Calculated properties

Compound  System  Functional  Remark  Result
N at the coincidence boundary between Cu (111) and Mo (110)  one solute atom per 1.11 nm², matched at 10:8 surface cells, rotated by 5.3°, Mo strained by 0.3% and -1.7%  RPBE  the same calculation in r2SCAN missed its lab check; an idealized interface, with no sites tried inside the Mo; the conductor would break within itself first  Rice-Wang change in the work of separation per solute atom (negative if embrittling) (solute on the Mo fracture surface) -1.12 eV
amorphous In-Ga mixed oxide with a molar In-to-Ga ratio of 1:2  O atom (bonded to 3 In; 2.99 Å from the defect) at an O vacancy holding one H (charge -1; as H on metal; the missing O was bonded to 3 Ga; nearest metals Ga at 1.6 Å, Ga at 2.1 Å, Ga at 2.9 Å, In at 3.1 Å and In at 3.4 Å)  LAK on r2SCAN geometries  such values missed their lab check; a learned potential made the glass; metals trap two of the electrons, and in HSE06 such forms are almost never as stable as charge +1; includes a lasting rearrangement of the glass  quadrupole coupling C_Q of ¹⁷O 5.12 MHz
gaseous SbH2(tBu)  name: (tert-butyl)dihydridoantimony  binary-encounter-Bethe (BEB) theory on G0W0 levels//ωB97X-D3(BJ)  not checked against measurements  electron energy at the peak of the ionization cross section 65 eV
amorphous In-Ga-Zn-O (In:Ga:Zn = 3:2:1)  O atom (bonded to 2 In and 1 Ga; 2.88 Å from the defect) at interstitial H (charge -1; as H on metal; nearest metals Zn at 1.8 Å, In at 1.9 Å, Ga at 2.6 Å, Ga at 3.0 Å and In at 3.0 Å)  DFT-r2SCAN  not checked against measurements; a learned potential made the glass; usually not the lowest form at this charge; without the cell's charged background, about 0.2 eV higher per unit of positive charge; with the core hole its sign may differ  initial-state O 1s binding-energy shift (relative to its element's mean in the defect-free film) -0.17 eV; initial-state O 1s binding-energy shift (relative to the same atom without the defect) -0.29 eV